B2GP-PLYP-D3(BJ)//ωB97X-D3(BJ) gives gaseous GaMe2(CH2Ph) (name: (benzyl)dimethylgallium) a VIE of 8.04 eV.
r²SCAN-D4//ωB97X-D3(BJ) predicts that gaseous SnF(OH) (name: fluoro(hydroxo)tin) (remark: not checked against measurements) has a VIE of 10.40 eV, an adiabatic IP of 10.03 eV, an E(neutral) − E(anion) with both at the neutral equilibrium geometry of 0.67 eV, an electron affinity (adiabatic) of 0.86 eV and a vertical photodetachment energy of the anion of 0.95 eV.
B2GP-PLYP-D3(BJ)//ωB97X-D3(BJ) gives gaseous Ir(CO)3(NO) (name: tricarbonyl(nitrosyl)iridium) (remark: not checked against measurements) a VIE of 9.40 eV, an adiabatic IP of 8.68 eV and an E(neutral) − E(anion) with both at the neutral equilibrium geometry of 0.14 eV.
ωB97M-V//ωB97X-D3(BJ) gives gaseous Sc(SiH3)3 (name: tris(silyl)scandium) (remark: not checked against measurements) a VIE of 8.66 eV, an adiabatic ionization energy (AIE) including structural rearrangement of the cation of 6.14 eV, an E(neutral) − E(anion) with both at the neutral equilibrium geometry of 1.90 eV, an electron affinity (adiabatic) of 2.26 eV and a vertical photodetachment energy of the anion of 2.49 eV.
B2GP-PLYP-D3(BJ)//ωB97X-D3(BJ) predicts that gaseous WF4Cl (name: chlorotetrafluorotungsten) (remark: not checked against measurements) has a VIE of 9.13 eV, an adiabatic IP of 8.77 eV, an E(neutral) − E(anion) with both at the neutral equilibrium geometry of 1.69 eV, an electron affinity (adiabatic) of 2.53 eV and a vertical photodetachment energy of the anion of 3.11 eV.
ωB97M-V//ωB97X-D3(BJ) gives gaseous Si(nPr)F3 (name: trifluoro(propyl)silane) (remark: not checked against measurements) a VIE of 11.72 eV and an adiabatic IP of 10.58 eV.
PBE0-D3(BJ)//ωB97X-D3(BJ) gives gaseous In(O2CH)2 (name: bis(formato)indium) (remark: not checked against measurements) a VIE of 8.59 eV, an adiabatic IP of 7.49 eV, an E(neutral) − E(anion) with both at the neutral equilibrium geometry of 1.97 eV, an electron affinity (adiabatic) of 2.80 eV and a vertical photodetachment energy of the anion of 3.44 eV.
r²SCAN-D4//ωB97X-D3(BJ) gives gaseous RhCl(CO)3 (name: tricarbonylchlororhodium) (remark: not checked against measurements) a VIE of 9.29 eV, an adiabatic IP of 9.23 eV, an E(neutral) − E(anion) with both at the neutral equilibrium geometry of 1.33 eV, an electron affinity (adiabatic) of 1.85 eV and a vertical photodetachment energy of the anion of 2.62 eV.
B2GP-PLYP-D3(BJ)//ωB97X-D3(BJ) predicts that gaseous Zr(NMe2)(OH)2 (name: (dimethylamido)dihydroxozirconium) (remark: not checked against measurements) has a VIE of 5.92 eV, an adiabatic IP of 5.83 eV and an E(neutral) − E(anion) with both at the neutral equilibrium geometry of 0.17 eV.
PBE0-D3(BJ)//ωB97X-D3(BJ) predicts that gaseous LaCl2(NHMe) (name: dichloro(methylamido)lanthanum) (remark: not checked against measurements) has a VIE of 8.77 eV, an adiabatic IP of 7.89 eV, an E(neutral) − E(anion) with both at the neutral equilibrium geometry of 0.88 eV, an electron affinity (adiabatic) of 0.94 eV and a vertical photodetachment energy of the anion of 1.09 eV.
PBE0-D3(BJ)//ωB97X-D3(BJ) gives gaseous Ta(SH)5 (name: pentakis(sulfanyl)tantalum) (remark: not checked against measurements) a VIE of 9.07 eV, an adiabatic IP of 8.27 eV, an E(neutral) − E(anion) with both at the neutral equilibrium geometry of 2.12 eV, an electron affinity (adiabatic) of 2.53 eV and a vertical photodetachment energy of the anion of 2.86 eV.
PBE0-D3(BJ)//ωB97X-D3(BJ) gives gaseous NbCl (name: niobium monochloride) (remark: not checked against measurements) a VIE of 7.38 eV, an adiabatic IP of 7.26 eV and an E(neutral) − E(anion) with both at the neutral equilibrium geometry of 0.82 eV.